CuBC4N4 (space group P-43m), -1.6% biaxial strain in the (001) plane
functional: r2SCAN+D4
static dielectric constant: 3.3

ordered Zr0.25Ti0.75S2 (space group R-3m), at a pressure of 6 GPa
functional: PET-OMat-S (machine-learned potential)
volume: 18.7 Å³ per atom

ordered In0.5Al0.5Zn (space group P4/mmm), at the lattice parameters of InAlSn2
functional: PBEsol
mean distance to the nearest neighbour: 3.034 Å
mean distance from the Zn site to its 13 nearest neighbours: 3.262 Å

Cu2Mg2Sr (space group Fmmm)
functional: r2SCAN
density of states within about 0.4 eV of the Fermi level: 0.500 states/eV per atom
highest zone-centre vibration of the computed cell: 262.8 cm⁻¹

SnSi4Ge2C (space group Cm), -4.5% biaxial strain parallel to (001), zero out-of-plane strain
functional: r2SCAN
mean distance to the nearest neighbour: 2.130 Å
shortest distance from Sn to its first shell of neighbours: 2.501 Å
longest distance from Sn to its first shell of neighbours: 2.573 Å

PbSnCl4 (space group P-1)
functional: r2SCAN
density: 4.318 g/cm³
mean distance to the nearest neighbour: 2.706 Å
lattice constant a: 7.106 Å
lattice constant b: 7.135 Å
lattice constant c: 7.902 Å
mean distance from Pb to its 7 nearest neighbours: 2.994 Å

Pt2Mo-type Ni2Mo
functional: HSE06
lowest optical phonon at the zone centre (negative if imaginary): 160.0 cm⁻¹

gallium niobate (GaNbO4) (space group I-4m2)
functional: r2SCAN
density: 5.155 g/cm³
mean distance to the nearest neighbour: 1.967 Å
lattice constant a: 3.826 Å
lattice constant c: 9.972 Å
mean distance from the Ga site to its 6 nearest neighbours: 2.004 Å

Sc2S2Te (space group Immm)
functional: mBJ
electron effective mass: 0.93 electron masses

H2Ba2SOI2 (space group Cm)
functional: r2SCAN+rVV10
remark: doubtful
hole mass (harmonic mean over directions): 3.358 m_e

Mg3Zn5O8 (space group P3m1)
functional: LDA
remark: doubtful: it includes the strain energy of another functional's geometry
formation energy: -2.20 eV per atom

ZnMg5O6 (space group P-3m1), +2.25% biaxial strain parallel to (0001), zero out-of-plane strain
functional: SCAN
calculated smallest direct gap: 3.957 eV

PbGe2Si5 (space group I-42m)
functional: PBEsol
formation energy: 0.15 eV per atom

BiCaAsO6 (space group P312), -0.5% equibiaxial strain in (11-20)
functional: PBEsol
remark: without LO-TO splitting
highest zone-center phonon: 642 cm⁻¹

AlCsC2O6 (space group R-3)
functional: PBEsol
static dielectric constant: 6.4

SnZr2Mg (space group P4/mmm)
functional: vdW-DF-C09
volume: 21.2 Å³ per atom

Sn3CdPb2Te6 (space group C2/m)
functional: LDA
volume: 30.6 Å³ per atom

CaCo2Ge2 (space group I4/mmm)
functional: PBEsol+DMFT
largest lasting moment of a d shell in the paramagnet: 0.110 μB
largest instantaneous moment of a d shell: 1.392 μB
mass enhancement of the quasiparticles: 1.289

AlCo2Mn (space group Fm-3m), +1.2% equibiaxial strain in (111)
functional: r2SCAN
lowest optical phonon at the zone centre (negative if imaginary): 232.6 cm⁻¹

NiPt2Fe (space group P4/mmm), -2.25% strain along the [001] axis, no transverse cell relaxation
functional: r2SCAN
magnetic moment: 1.29 μB per atom

ZnNa4 (space group I4/mmm)
functional: PBEsol
density: 1.733 g/cm³
mean distance to the nearest neighbour: 3.286 Å
lattice constant a: 3.532 Å
lattice constant c: 24.17 Å
mean distance from the Na site to its first shell of neighbours: 3.573 Å

InB3P2As2 (space group Amm2)
functional: LDA
volume: 15.6 Å³ per atom

Au2LiSi (space group Fm-3m)
functional: HSE12s+SOC
density of states within about 0.2 eV of the Fermi level: 0.210 states/eV per atom
mean Fermi velocity: 12.22 10⁵ m/s

rock-salt gallium nitride (space group Fm-3m), -3% equibiaxial strain in (111)
functional: DSH
calculated smallest direct gap: 4.857 eV
experimental value: unstrained GaN (wurtzite, P63mc): band gap = 3.4 eV (at Γ)